Calculations on Ba2Ta2O7 in Fd-3m with GGA-PBE yield a lowest optical phonon at the zone centre (negative if imaginary) of -62.35 cm⁻¹ and a birefringence (extraordinary less ordinary index) of 0.000. With HSE, we obtain for Ca1 Sc1 Se2 Te2 Y1 in #10 a calculated smallest direct gap of 1.353 eV. Calculations on MnRu3 in P4/mmm with PET-OMat-S (machine-learned potential) yield a formation energy of 0.10 eV per atom. Calculations on Hf3 N4 Zr1 in #12 with PET-OMat-S (machine-learned potential) yield a volume of 11.8 Å³ per atom.